First-principles data

[r2SCAN] TlSe-type InGaTe2: cell volume per atom = 30.9 A^3/atom